Simulation summary

| Compound | Symmetry | Method | Result |
|---|---|---|---|
| orthorhombic ordered Sr0.5Ca0.5NiAgSi2 | C222 | GGA-PBEsol | electronic density of states near the Fermi level (within about 0.4 eV) 0.534 states/eV per atom; isotropic shear modulus μ (Hill approximation) 47.59 GPa; VRH Young's modulus 123.3 GPa; max. Γ phonon freq. (computed cell) 369.4 cm-1; energy relative to the composition-weighted average of CaNiAgSi2 and SrNiAgSi2 in their I-4m2 forms 3.606 meV atom⁻¹; Hill-averaged Poisson ratio 0.296 |
| Cu2In2SeSTe2 | C2 | HSE06 hybrid DFT | electron effective mass m* 0.10 m0 |